Simulation summary

Ag2Al2Te3S (C2), (110) surface by r²SCAN+rVV10 => electron affinity at the semilocal level 3.71 eV, VBM depth below vacuum (semi-local functional) 5.50 eV
tetragonal Sr2ZnMoO6(100) slab by r²SCAN+rVV10 (remark: about 0.6 eV more on a face of like energy) => electron affinity at the semilocal level 3.91 eV, VBM depth below vacuum (semi-local functional) 6.38 eV
Li3ScO3(0001) slab (No. 148) by r²SCAN+rVV10 => electron affinity at the semilocal level -0.99 eV, VBM depth below vacuum (semi-local functional) 4.25 eV
Cs2PbO2(011) slab (No. 2) by r2SCAN => electron affinity at the semilocal level 0.85 eV, VBM depth below vacuum (semi-local functional) 3.00 eV
AgMgGaTe3(010) slab (No. 8) by r²SCAN+rVV10 => electron affinity at the semilocal level 4.39 eV, VBM depth below vacuum (semi-local functional) 4.99 eV
β-strontium orthosilicate(001) slab (No. 14) by r2SCAN (remark: about 1.2 eV more on a face of like energy) => electron affinity at the semilocal level -0.94 eV, VBM depth below vacuum (semi-local functional) 4.46 eV
KNd2NbO6(001) slab (No. 12) by r²SCAN+rVV10 (remark: 4f levels left out) => electron affinity at the semilocal level 0.40 eV, VBM depth below vacuum (semi-local functional) 4.45 eV
MgHgTe2 (R3m), (11-20) surface by r²SCAN+rVV10 (remark: about 0.3 eV more on a face of like energy) => electron affinity at the semilocal level 4.77 eV, VBM depth below vacuum (semi-local functional) 5.39 eV